Computed values

Crystal, Space group, System, Theory, Remark, Result
Ga-doped tetragonal (P42/nmc) ZrO₂ with Ga on 6.25% of cation sites and compensating vacancies on 1.56% of O sites, -, "σ = 0, single SQS configuration, Zr₃₀Ga₂O₆₃", PBEsol, not checked against measurements, calculated band gap (counting any defect levels) 4.0 eV
initially bare amorphous HfO₂ surface at an adsorbed HCl coverage of 10.0 nm⁻², -, in-plane supercell area: 1.20 nm2, r2SCAN+rVV10, "a rebuilt layer, which a real surface needn't reach; from a provisional projection; one patch of a glass that a learned potential made", "mean H-O ICOHP for added H bonded to 1 O -8.96 eV; mean ICOBI per H–O bond, added H with 1 O neighbors 0.73"
"originally adsorbate-free NiSi(010) (space group setting Pnma, shortest cell edge b) after an uptake of 7.1 Cl atoms/nm²", -, in-plane supercell area: 1.13 nm2, RPBE//r2SCAN+rVV10, "a rebuilt layer, which a real surface needn't reach; the starting surface has a lower form", work function Φ 5.22 eV; Δφ vs. the unmodified surface 0.67 eV
otherwise clean Ge(001)-2×1, -, "reaction CH3* + H* → CH4(g) (recombinative desorption) at the two atoms of one dimer (Ge-CH3 and Ge-H), 2.56 nm² cell", RPBE//r2SCAN+rVV10, not checked against measurements, "ΔE_rxn (separated products) 0.21 eV; reaction energy ΔE before by-product desorption, products adsorbed 0.52 eV; desorption energy of the volatile product -0.32 eV"
hybrid organosilica glass (SiCOH) with CH₂ substituted for one in four bridging oxygens (simulation cell Si₃₂C₁₆O₄₈H₃₂), -, "one NH3 molecule, at the migration bottleneck of one glass model, inside a ring with 9 Si, 3 C and 6 O members, centred 2.07 Å from the nearest atom before gas insertion, tightest contact 1.94 Å from guest H to host O", rev-vdW-DF2 on r2SCAN+rVV10 geometries, not checked against measurements; the glass is a bond-switching model, "Ea for permeation (highest transition state on the easiest route through the glass vs. the free gas) 0.45 eV; diffusion barrier (highest point on the lowest-barrier path through the glass, relative to the lowest-energy site) 0.91 eV"
reaction NbCp(CO)4(g) + 2/3 Si3H8(g) → NbSi2(s) + 5/3 CH3CCH(g) + 4 CO(g) + 11/6 H2(g), -, -, r2SCAN+rVV10//rev-vdW-DF2, "this method missed its lab check, putting depositions too far uphill", "ΔE_elec of reaction 4.22 eV; thermodynamic driving force as ΔG of reaction at 200 °C, each gas at 1 bar 0.11 eV; thermodynamic driving force as ΔG of reaction at 300 °C, each gas at 1 bar -0.69 eV; thermodynamic driving force as ΔG of reaction at 400 °C, each gas at 1 bar -1.47 eV"
B + Si system (two neutral atoms in free space), -, "lowest state found, referenced to the free atoms", scalar-relativistic r2SCAN, not checked against measurements, pair interaction energy at an interatomic distance of 0.3 Å 794.6 eV; pair interaction energy at an interatomic distance of 0.35 Å 561.7 eV; pair interaction energy at an interatomic distance of 0.4 Å 403.1 eV; pair interaction energy at an interatomic distance of 0.45 Å 293.9 eV; pair interaction energy at an interatomic distance of 0.5 Å 217.9 eV; pair interaction energy at an interatomic distance of 0.6 Å 126.1 eV
W on Mo's site beside O on S's site in free-standing monolayer 2H-MoS2, -, -, rev-vdW-DF2, not checked against measurements, "binding energy Eb (neutral pair from neutral constituents, positive if bound) 0.06 eV"
F⁻-mediated splitting of Si(GeH₃)₂(OH)-GeH₃ (SiGe model cluster) at its Si–Ge bond under aqueous conditions, -, "3 additional explicit water molecules, 1 M etchant, associative mechanism", ωB97M-V/SMD//B3LYP-D4, this method missed its lab check, "complexation free energy at 25 °C (reactant complex minus separated reactants) 20.7 kJ/mol; Gibbs energy of activation Δ‡G for TS1 measured from the isolated reactants (formation of the Si-F bond, 25 °C) 43.9 kJ/mol; relative free energy ΔG of the adduct IM1 at 25 °C (separated reactants taken as zero) 31.1 kJ/mol; second-intermediate free energy referenced to the free reactants (bond broken, entering group bonded to the centre, 25 °C) 38.8 kJ/mol; ΔG(separated reactants → H-transfer TS3) at 25 °C 41.8 kJ/mol; Gibbs free energy of the product complex relative to the separated reactants at 25 °C -41.1 kJ/mol"
dissociative electron attachment to gas-phase AlOCl₂ yielding Cl⁻ and AlOCl, -, -, PBE0-D3(BJ)//ωB97X-D3(BJ), not checked against measurements, thermochemical reaction threshold ΔE(0 K) -0.15 eV
H₂O₂ + SiH(OH)₂(GeH₃) reaction yielding H₂O + SiH(OH)₂(OGeH₃) in water, -, "undissociated species, c = 1 mol/L, pure H2O as implicit solvent only", PBE0-D3(BJ)/SMD//B3LYP-D4, checked against only a few measurements, free-energy change ΔG from reactants to products at 25 °C -453.6 kJ/mol
cleavage of the SnH(OH)–H bond in gas-phase SnH₂(OH), -, -, r2SCAN-D4//ωB97X-D3(BJ), not checked against measurements, BDE(0 K) 1.61 eV
pristine Rh(111), -, "C atom (bonded to H, 2 C and Mg, and to Rh of the surface) of intact adsorbed MgCp2, adsorbed at a surface density of 1.01 × 10¹⁴ per cm²", r2SCAN ΔSCF on r2SCAN+rVV10 geometries, "not checked against measurements; partly dissociated, with a bond stretched by over 18%; at best metastable, as a reacted form is lower", "core-level C 1s binding-energy shift (relative to C bonded to H, 2 C and Mg in gaseous MgCp2, after adding the adsorbate-free surface's work function) -0.78 eV; initial-state part of the C 1s shift (relative to C bonded to H, 2 C and Mg in gaseous MgCp2, after adding the adsorbate-free surface's work function) 1.75 eV; final-state (screening) part of the C 1s shift (relative to C bonded to H, 2 C and Mg in gaseous MgCp2, after adding the adsorbate-free surface's work function) -2.53 eV"
reduced-density amorphous InGaZnO₄ (ρ = 5.24 g cm⁻³), -, "O atom (bonded to 2 In and 1 Ga; 1.78 Å from the defect) at interstitial H (charge +1; as a hydroxyl; nearest metals In at 2.6 Å, In at 2.6 Å, In at 2.9 Å, Ga at 3.1 Å and In at 3.1 Å)", HSE06 on r2SCAN geometries, such values missed their lab check; a learned potential made the glass, ¹⁷O NMR quadrupolar coupling parameter C_Q 3.74 MHz
the gas-phase abstraction Ir(EtCp)(chd) + CH3 → Ir(cyclo[CH2CHCHCHCHCH])(EtCp) + CH4, -, "chd: 1,3-cyclohexadiene", ωB97X-D3(BJ), -, S(products) − S(reactants) at 298 K and 1 bar 8.4 J/(mol K); zero-point energy difference (products minus reactants) 1.5 kJ/mol
an SnS-type monolayer of SnSe, -, "at +2% biaxial strain, relaxed from a polar start", r2SCAN+rVV10, not checked against measurements, "σAC (2D stress along armchair, positive for tension) 0.66 N/m; 2D stress in the zigzag direction (tensile positive) 1.09 N/m"
amorphous Al₂O₃ with 7.2×10¹⁴ OH/cm², -, "inhibitor layer of phenol (bound by phenol + OH* → C6H5O* + H2O), surface cell area 1.11 nm², 0.9 molecules nm⁻²", r2SCAN+rVV10, one patch of a glass that a learned potential made; the slab has a lower form, surface coverage θ from the molecules' van der Waals radii 0.33; diameter of the largest gap in the layer 7.6 Å; average adsorbate height above the surface (to the top atom of each molecule) 1.5 Å
reaction Ru(dmpd)* + O* → Ru* + CH3C(CH2)CHC(CH3)CH2O* on Ru(10-11), -, "dmpd: 2,4-dimethylpentadienyl", harmonic transition-state theory on RPBE//rev-vdW-DF2, "the saddle is only one stage's, and another may be higher; a much lower path may exist; DFT didn't follow the whole path", "base-10 logarithm of the per-site forward rate constant in s⁻¹ at 200 °C and unit coverages -17.9; base-10 logarithm of the per-site forward rate constant in s⁻¹ at 300 °C and unit coverages -12.3; base-10 logarithm of the per-site forward rate constant in s⁻¹ at 400 °C and unit coverages -8.3; common logarithm of the rate constant of the back reaction in s⁻¹ per site, at 300 °C and unit coverages -1.7"
an O vacancy in a stack of amorphous Al2O3 between Mo(110) electrodes, -, "7.4 Å from the electrode's outer plane at interface 1, in the amorphous Al2O3, at a site bonded to 3 Al, 8.9×10¹³ per cm²", LAK, one site in one model; another charge is nearly as low, stable charge state for EF at the electrode Fermi level 0.00 e
AlI adsorbed on Al-terminated Al3Ti(110), -, -, rev-vdW-DF2, this method missed its lab check, adsorption energy (negative values indicate binding) -2.20 eV; formation energy w.r.t. Al(s) + HI(g) + H₂(g) -1.70 eV
AlH3(N(CH3)3) adsorbed on Al-terminated θ-CuAl2(001), -, -, r2SCAN+rVV10//rev-vdW-DF2, the same calculation in rev-vdW-DF2 missed its lab check, "adsorption energy (negative values indicate binding) -2.00 eV; ΔEf [Al(s), CH₄(g), NH₃(g), H₂(g) reference] 0.93 eV"
ScCl₃ + AlH₃ → ScHCl₂ + AlH₂Cl (gas-phase ligand exchange), -, -, collision-limit rate theory on PBE0-D3(BJ)//ωB97X-D3(BJ), "not checked against measurements; no saddle was found, and the real rate may be far lower; the pair may be trapped as a complex", decadic logarithm of an upper limit on the reaction rate constant in cm³ per molecule per second at 100 °C in the high-pressure limit -16.4; decadic logarithm of an upper limit on the reaction rate constant in cm³ per molecule per second at 200 °C in the high-pressure limit -14.5; decadic logarithm of an upper limit on the reaction rate constant in cm³ per molecule per second at 300 °C in the high-pressure limit -13.3; decadic logarithm of an upper limit on the reaction rate constant in cm³ per molecule per second at 400 °C in the high-pressure limit -12.4
second intermediate in the aqueous cleavage of the Si-N bond of Si(OH)3-NH2 (a cluster model of silicon nitride) by NH2OH (by its O), -, "3 further explicit waters, etchant at 1 mol/L, associative path; at this point: adduct", B3LYP-D4/C-PCM, -, Si–N_LG distance (LG: leaving group) 1.969 Å
SiHCl₃ adsorbed on the Mo(111) surface, -, -, detailed balance with unit sticking on optB88-vdW//rev-vdW-DF2, "the same calculation in rev-vdW-DF2 missed its lab check on binding energies; some starts fell apart, so it may be short-lived", log10(k_des/s⁻¹) at 200 °C 7.9; log10(k_des/s⁻¹) at 300 °C 9.2; log10(k_des/s⁻¹) at 400 °C 10.1
gas-phase dissociative electron attachment e⁻ + SiH2(NMe2) → SiH(NMe2)⁻ + H, -, -, B2GP-PLYP-D3(BJ)//ωB97X-D3(BJ), not checked against measurements, thermochemical reaction threshold ΔE(0 K) 2.12 eV
diamond cubic Si, "Fd-3m, No. 227", "interstitial Hf atom, charge 0, spin 1, about C3v symmetry, nucleus: Si with 4 Si at 2.32 to 2.49 Å and 1 Hf at 2.47 Å, 2.47 Å from the atom with the most spin", DD-PBE0 on HSE06 geometries, the ground state is unsure; sensitive to the k-mesh, integrated spin magnetization in the atom's Voronoi volume 0.039 electrons
aqueous cleavage of the Ge-Si bond of Ge(OSiH3)3-SiH3 (a cluster model of SiGe under its native oxide) by HF, -, "3 extra explicit H2O, [etchant] = 1 M, direct route, no adduct", PBE0-D3(BJ)/SMD//B3LYP-D4, this method missed its lab check; ωB97M-V's barriers for Ge and SiGe are far above those from measured etch rates, largest free energy barrier at 25 °C measured from the reactants or any preceding minimum 192.0 kJ/mol; log10 of the reaction rate per bond in 1/s from the Eyring equation at 25 °C with 1 M etchant -20.8
tetragonal intermetallic Al₃Ta, "I4/mmm, No. 139", "interstitial N atom, Al3Ti-type structure", PBEsol, not checked against measurements, "relative formation energy of N (most stable site = 0) under extreme Al-rich conditions, at which a native defect forms at no energy cost 1.22 eV; relative formation energy of N (most stable site = 0) under extreme Ta-rich conditions, at which a native defect forms at no energy cost 0.00 eV; E_f − E_f,min for N sites at mid-range chemical potentials 0.09 eV"
cubic intermetallic Ir₃Ta, "Pm-3m, No. 221", "slip by 1/6[11-2] on (111), d = 2.25 Å between the atomic planes on either side of the cut", LDA on r2SCAN geometries, not checked against measurements, "γus (normal relaxation only) 998 mJ/m²; generalized stacking fault energy (GSFE) at the end of the slip path, relaxed only normal to the fault plane 920 mJ/m²"
SiH₃SiH₂ on Ir(111) with 7.8 preadsorbed Si atoms per nm², -, periodic surface cell of 1.03 square nanometres, r2SCAN+rVV10//rev-vdW-DF2, the same calculation in rev-vdW-DF2 missed its lab check on clean surfaces, "formation energy (reference species: SiH₄(g), H₂(g)) -1.02 eV"
Cl occupying the oxygen site in amorphous 2:1:2 In-Ga-Zn oxide, -, O site originally coordinated by two Zn at 2.03 and 2.08 Å and two In at 2.11 and 2.25 Å, r²SCAN, a learned potential made the glass; not checked against measurements; one site in one model; includes a lasting rearrangement of the glass; in a larger cell the conduction band may take its electrons, trap depth Ec − Et (+/−) -0.99 eV
"Bi-doped Si₃Ge (P-4m2, 2.08% of Si sites substituted, 7.5×10²⁰ cm⁻³)", -, "ordered alloy, periodic array of neutral dopants, site beside 2 Si and 2 Ge, at the undoped r2SCAN lattice, site symmetry mm2, no spin-orbit coupling", r²SCAN, "not checked against measurements; another form is close in energy, and other methods may prefer it", "VBM shift upon doping, with host-core alignment -0.031 eV; fraction of spectral weight preserved at the valence band edge 98 %; Bi character at the top of the valence band 2.7 %; dopant-induced CB edge shift (host-core reference) -0.034 eV; conduction-band-edge spectral weight after doping 98 %; Bi character at the bottom of the conduction band 1.8 %"